We ran r2SCAN+rVV10 on one P atom on free-standing pristine monolayer 1H-WSe2 (remark: bonds of the sheet break open; a trap on the path costs more to leave; the atom probably desorbs more easily than it passes) and found that its ΔZPE of the barrier for passing through the sheet, from the landing site is 0.03 eV.